Computed values

Task: estimate the r2SCAN-D4//rev-vdW-DF2 result for solid C24H54Ge3O3 (SMILES C[C](C)(C)[Ge]1([C](C)(C)C)[O][Ge]([C](C)(C)C)([C](C)(C)C)[O][Ge]([C](C)(C)C)([C](C)(C)C)[O]1) (hypothetical molecular crystal isostructural with its silicon counterpart, space group R-3c, 2 formula units per primitive cell) (remark: the same calculation in rev-vdW-DF2 missed its lab check on differences between like compounds).
Answer: static sublimation energy without vibrational contributions 135.4 kJ mol⁻¹, sublimation enthalpy at 298 K, estimated as the static lattice energy magnitude minus 2RT 130.4 kJ mol⁻¹ and change in D4 dispersion energy on sublimation (static, gas minus crystal) 98.5 kJ mol⁻¹

Q: What does PBE0-D4//rev-vdW-DF2 give for the sublimation In2(C8H15N2)2(Et)4(s) → In2(C8H15N2)2(Et)4(g) (C8H15N2 has SMILES CCC(C)N=C1CCC[N-]1) (hypothetical molecular crystal isostructural with its aluminum counterpart, space group P21/c, 2 formula units per primitive cell) (remark: the same calculation in rev-vdW-DF2 missed its lab check on differences between like compounds; the real compound may be bridged, and far less volatile)?
A: The static sublimation energy without vibrational contributions is 139.5 kJ mol⁻¹, the sublimation enthalpy at 298 K, estimated as the static lattice energy magnitude minus 2RT is 134.5 kJ mol⁻¹ and the change in D4 dispersion energy on sublimation (static, gas minus crystal) is 160.3 kJ mol⁻¹.

Q: What does PBE0-D4//rev-vdW-DF2 give for solid Pb(C12H28NP2Te2)2 (C12H28NP2Te2 has SMILES CC(C)P(=[Te])(N=P([Te-])(C(C)C)C(C)C)C(C)C) (molecular crystal, space group C2/c, 4 formula units per primitive cell) (remark: the same calculation in rev-vdW-DF2 missed its lab check on differences between like compounds)?
A: The static sublimation energy without vibrational contributions is 209.3 kJ mol⁻¹, the sublimation enthalpy at 298 K, estimated as the static lattice energy magnitude minus 2RT is 204.4 kJ mol⁻¹ and the change in D4 dispersion energy on sublimation (static, gas minus crystal) is 233.2 kJ mol⁻¹.

Q: What does PBE0-D4//rev-vdW-DF2 give for solid Fe2(C4H8S2)(CO)6 (C4H8S2 has SMILES CCC([S-])C[S-]) (molecular crystal, space group P-1, 4 formula units per primitive cell, an ordered model of a disordered crystal) (remark: the same calculation in rev-vdW-DF2 missed its lab check on differences between like compounds)?
A: The static sublimation energy without vibrational contributions is 97.2 kJ mol⁻¹, the sublimation enthalpy at 298 K, estimated as the static lattice energy magnitude minus 2RT is 92.2 kJ mol⁻¹ and the change in D4 dispersion energy on sublimation (static, gas minus crystal) is 109.4 kJ mol⁻¹.

Task: estimate the r2SCAN+rVV10//rev-vdW-DF2 result for the sublimation Ti2(C7H17N2O)2(OiPr)6(s) → Ti2(C7H17N2O)2(OiPr)6(g) (C7H17N2O has SMILES CN(C)CC([O-])CN(C)C) (disordered molecular solid treated as ordered, C2/c symmetry, primitive cell of 4 formula units, packing assumed from the corresponding zirconium compound) (remark: the same calculation in rev-vdW-DF2 missed its lab check on differences between like compounds; the molecule's bonding changes as it leaves the crystal).
Answer: static sublimation energy without vibrational contributions 167.3 kJ mol⁻¹ and sublimation enthalpy at 298 K, estimated as the static lattice energy magnitude minus 2RT 162.4 kJ mol⁻¹

Task: estimate the r2SCAN-D4//rev-vdW-DF2 result for the sublimation Al2(C6H14NO)2(tBu)4(s) → Al2(C6H14NO)2(tBu)4(g) (C6H14NO has SMILES CC(C)(C)NCC[O-]) (hypothetical molecular crystal isostructural with its gallium counterpart, space group P21/c, 2 formula units per primitive cell) (remark: the same calculation in rev-vdW-DF2 missed its lab check on differences between like compounds).
Answer: static sublimation energy without vibrational contributions 143.1 kJ mol⁻¹, sublimation enthalpy at 298 K, estimated as the static lattice energy magnitude minus 2RT 138.1 kJ mol⁻¹ and change in D4 dispersion energy on sublimation (static, gas minus crystal) 102.7 kJ mol⁻¹

Q: What does rev-vdW-DF2 give for the sublimation Al2(C9H14N2)2(Me)2(s) → Al2(C9H14N2)2(Me)2(g) (C9H14N2 has SMILES CC(C)(C)[N-]Cc1ccc[n-]1) (molecular crystal, space group C2/c, 4 formula units per primitive cell) (remark: this method missed its lab check on differences between like compounds; this functional's sublimation energies depend on the pseudopotentials)?
A: The static sublimation energy without vibrational contributions is 157.8 kJ mol⁻¹, the sublimation enthalpy at 298 K, estimated as the static lattice energy magnitude minus 2RT is 152.9 kJ mol⁻¹, the crystal dissociation energy into unrelaxed monomers is 161.2 kJ mol⁻¹ and the energy change upon gas-phase geometry optimization of a molecule extracted from the crystal is -3.4 kJ mol⁻¹.

Q: What does rev-vdW-DF2 give for solid Os(cod)(acac)2 (hypothetical molecular crystal isostructural with its ruthenium counterpart, space group P21/c, 4 formula units per primitive cell) (remark: this method missed its lab check on differences between like compounds; this functional's sublimation energies depend on the pseudopotentials)?
A: The static sublimation energy without vibrational contributions is 129.8 kJ mol⁻¹, the sublimation enthalpy at 298 K, estimated as the static lattice energy magnitude minus 2RT is 124.8 kJ mol⁻¹, the crystal dissociation energy into unrelaxed monomers is 135.6 kJ mol⁻¹ and the energy change upon gas-phase geometry optimization of a molecule extracted from the crystal is -5.8 kJ mol⁻¹.

Task: estimate the rev-vdW-DF2 result for the sublimation In2(C4H7O3)2(Me)4(s) → In2(C4H7O3)2(Me)4(g) (C4H7O3 has SMILES COC(=O)C(C)[O-]) (molecular crystal, space group P1, 1 formula unit per primitive cell) (remark: this method missed its lab check on differences between like compounds; this functional's sublimation energies depend on the pseudopotentials).
Answer: static sublimation energy without vibrational contributions 121.9 kJ mol⁻¹, ΔH_sub(298 K) 117.3 kJ mol⁻¹, crystal dissociation energy into unrelaxed monomers 128.9 kJ mol⁻¹ and energy change upon gas-phase geometry optimization of a molecule extracted from the crystal -7.0 kJ mol⁻¹

Q: What does rev-vdW-DF2 give for solid Ti(C15H21N3Si)(NMe2)2 (C15H21N3Si has SMILES Cc1c(C)c(C)[c-]([Si](C)(C)[N-]c2ncccn2)c1C) (molecular crystal, space group P21/c, Z = 8 in the primitive cell) (remark: this method missed its lab check on differences between like compounds; this functional's sublimation energies depend on the pseudopotentials)?
A: The static sublimation energy without vibrational contributions is 136.6 kJ mol⁻¹, the sublimation enthalpy at 298 K, estimated as the static lattice energy magnitude minus 2RT is 131.7 kJ mol⁻¹, the crystal dissociation energy into unrelaxed monomers is 146.8 kJ mol⁻¹ and the energy change upon gas-phase geometry optimization of a molecule extracted from the crystal is -10.1 kJ mol⁻¹.

Task: estimate the r2SCAN+rVV10//rev-vdW-DF2 result for solid Hf(C12H28N2Si2)2 (C12H28N2Si2 has SMILES C[Si](C)(C)[N-]C1CCCCC1[N-][Si](C)(C)C) (molecular crystal, space group P31, 3 formula units per primitive cell, hypothetical packing copied from the Zr analogue) (remark: the same calculation in rev-vdW-DF2 missed its lab check on differences between like compounds).
Answer: static sublimation energy without vibrational contributions 146.0 kJ mol⁻¹ and sublimation enthalpy at 298 K, estimated as the static lattice energy magnitude minus 2RT 141.1 kJ mol⁻¹

Q: What does rev-vdW-DF2 give for the formation of one gas-phase Hg2I4 molecule from 2 formula units of solid HgI2 (layered P42/nmc phase, primitive cell with Z = 8) (remark: this method missed its lab check on differences between like compounds; this functional's sublimation energies depend on the pseudopotentials)?
A: The static sublimation energy without vibrational contributions is 152.6 kJ mol⁻¹ and the ΔH_sub(298 K) is 147.6 kJ mol⁻¹.

Q: What does r2SCAN-D4//rev-vdW-DF2 give for solid Ga(C13H25N2)(C4H9)2 (C13H25N2 has SMILES CC(=CC(C)=NC(C)(C)C)[N-]C(C)(C)C, C4H9 has SMILES [CH2-]C(C)C) (hypothetical molecular crystal isostructural with its aluminum counterpart, space group P21/c, 4 formula units per primitive cell) (remark: the same calculation in rev-vdW-DF2 missed its lab check on differences between like compounds)?
A: The static sublimation energy without vibrational contributions is 119.6 kJ mol⁻¹, the sublimation enthalpy at 298 K, estimated as the static lattice energy magnitude minus 2RT is 114.6 kJ mol⁻¹ and the change in D4 dispersion energy on sublimation (static, gas minus crystal) is 85.5 kJ mol⁻¹.

Task: estimate the rev-vdW-DF2 result for the sublimation Tl4(OtBu)4(s) → Tl4(OtBu)4(g) (molecular crystal, space group P-43n, Z = 8 in the primitive cell) (remark: this method missed its lab check on differences between like compounds; this functional's sublimation energies depend on the pseudopotentials).
Answer: static sublimation energy without vibrational contributions 115.2 kJ mol⁻¹, sublimation enthalpy at 298 K, estimated as the static lattice energy magnitude minus 2RT 110.2 kJ mol⁻¹, crystal dissociation energy into unrelaxed monomers 122.8 kJ mol⁻¹ and energy change upon gas-phase geometry optimization of a molecule extracted from the crystal -7.6 kJ mol⁻¹

Task: estimate the rev-vdW-DF2 result for the sublimation 1/2 Zn2(C6H19N4Si)2(hmds)2(s) → ZnC12H37N5Si3(g) (C6H19N4Si has SMILES CN(C)[Si]([NH-])(N(C)C)N(C)C) (molecular crystal, space group P21/c, Z = 2 in the primitive cell) (remark: this method missed its lab check on differences between like compounds; this functional's sublimation energies depend on the pseudopotentials).
Answer: static sublimation energy without vibrational contributions 156.9 kJ mol⁻¹ and sublimation enthalpy at 298 K, estimated as the static lattice energy magnitude minus 2RT 151.9 kJ mol⁻¹

Q: What does rev-vdW-DF2 give for the sublimation 1/2 Hf2(acac)2(OiPr)6(s) → HfC14H28O5(g) (molecular crystal (hypothetical), prototype: Zr analogue, space group: P-1, f.u. per primitive cell: 1) (remark: this method missed its lab check on differences between like compounds; this functional's sublimation energies depend on the pseudopotentials)?
A: The static sublimation energy without vibrational contributions is 181.8 kJ mol⁻¹ and the ΔH_sub(298 K) is 177.9 kJ mol⁻¹.

Q: What does rev-vdW-DF2 give for the sublimation Fe2(ptac)4(OEt)2(s) → Fe2(ptac)4(OEt)2(g) (molecular crystal, space group P-1, 1 formula unit per primitive cell) (remark: this method missed its lab check on differences between like compounds; this functional's sublimation energies depend on the pseudopotentials)?
A: The static sublimation energy without vibrational contributions is 176.2 kJ mol⁻¹, the sublimation enthalpy at 298 K, estimated as the static lattice energy magnitude minus 2RT is 171.3 kJ mol⁻¹, the crystal dissociation energy into unrelaxed monomers is 189.6 kJ mol⁻¹ and the energy change upon gas-phase geometry optimization of a molecule extracted from the crystal is -13.4 kJ mol⁻¹.

Task: estimate the r2SCAN-D4//rev-vdW-DF2 result for solid Ti(C16H29Si)(C7H7) (C16H29Si has SMILES Cc1c(C(C)C)c(C(C)C)c(C)[c-]1[Si](C)(C)C, C7H7 has SMILES C1=CC=C[CH-]C=C1) (molecular crystal, space group Cmce, 4 formula units per primitive cell, hypothetical packing copied from the Zr analogue) (remark: the same calculation in rev-vdW-DF2 missed its lab check on differences between like compounds).
Answer: static sublimation energy without vibrational contributions 115.6 kJ mol⁻¹, sublimation enthalpy at 298 K, estimated as the static lattice energy magnitude minus 2RT 110.6 kJ mol⁻¹ and change in D4 dispersion energy on sublimation (static, gas minus crystal) 85.4 kJ mol⁻¹

Q: What does r2SCAN-D4//rev-vdW-DF2 give for solid C10H16N2S4Te (SMILES S=C(S[Te]SC(=S)N1CCCC1)N1CCCC1) (molecular crystal, space group P21/c, Z = 4 in the primitive cell) (remark: the same calculation in rev-vdW-DF2 missed its lab check on differences between like compounds)?
A: The static sublimation energy without vibrational contributions is 160.4 kJ mol⁻¹, the sublimation enthalpy at 298 K, estimated as the static lattice energy magnitude minus 2RT is 155.4 kJ mol⁻¹ and the change in D4 dispersion energy on sublimation (static, gas minus crystal) is 89.8 kJ mol⁻¹.

Q: What does PBE0-D4//rev-vdW-DF2 give for solid Ru(1,1,1,5,5,5-hexafluoroacetylacetonate)3 (hypothetical molecular crystal isostructural with its chromium counterpart, space group P21/c, 4 formula units per primitive cell) (remark: the same calculation in rev-vdW-DF2 missed its lab check on differences between like compounds)?
A: The static sublimation energy without vibrational contributions is 108.7 kJ mol⁻¹, the sublimation enthalpy at 298 K, estimated as the static lattice energy magnitude minus 2RT is 103.8 kJ mol⁻¹ and the change in D4 dispersion energy on sublimation (static, gas minus crystal) is 128.9 kJ mol⁻¹.

Task: estimate the rev-vdW-DF2 result for solid Tm(C17H29)2(BH4) (C17H29 has SMILES CC(C)(C)c1cc(C(C)(C)C)[c-](C(C)(C)C)c1) (molecular crystal, space group C2/c, Z = 2 in the primitive cell) (remark: this method missed its lab check on differences between like compounds; this functional's sublimation energies depend on the pseudopotentials).
Answer: static sublimation energy without vibrational contributions 165.8 kJ mol⁻¹, sublimation enthalpy at 298 K, estimated as the static lattice energy magnitude minus 2RT 160.9 kJ mol⁻¹, crystal dissociation energy into unrelaxed monomers 173.3 kJ mol⁻¹ and energy change upon gas-phase geometry optimization of a molecule extracted from the crystal -7.5 kJ mol⁻¹

Task: estimate the r2SCAN-D4//rev-vdW-DF2 result for solid Ta(hmds)(CH2tBu)2(C3H9NSi) (CH2tBu has SMILES CC(C)(C)[CH2-], C3H9NSi has SMILES C[Si](C)(C)[N-2]) (molecular crystal, space group P-1, Z = 4 in the primitive cell) (remark: the same calculation in rev-vdW-DF2 missed its lab check on differences between like compounds).
Answer: static sublimation energy without vibrational contributions 113.0 kJ mol⁻¹, sublimation enthalpy at 298 K, estimated as the static lattice energy magnitude minus 2RT 108.1 kJ mol⁻¹ and change in D4 dispersion energy on sublimation (static, gas minus crystal) 86.5 kJ mol⁻¹

Task: estimate the PBE0-D4//rev-vdW-DF2 result for Os3(CO)10H2(s) (molecular crystal, space group P-1, Z = 2 in the primitive cell) (remark: the same calculation in rev-vdW-DF2 missed its lab check on differences between like compounds).
Answer: static sublimation energy without vibrational contributions 112.5 kJ mol⁻¹, ΔH_sub(298 K) 107.5 kJ mol⁻¹ and change in D4 dispersion energy on sublimation (static, gas minus crystal) 127.4 kJ mol⁻¹

Task: estimate the r2SCAN-D4//rev-vdW-DF2 result for solid C6H14S2Te (SMILES CC(C)S[Te]SC(C)C) (molecular crystal, space group P-1, Z = 2 in the primitive cell) (remark: the same calculation in rev-vdW-DF2 missed its lab check on differences between like compounds).
Answer: static sublimation energy without vibrational contributions 90.8 kJ mol⁻¹, ΔH_sub(298 K) 86.5 kJ mol⁻¹ and change in D4 dispersion energy on sublimation (static, gas minus crystal) 53.0 kJ mol⁻¹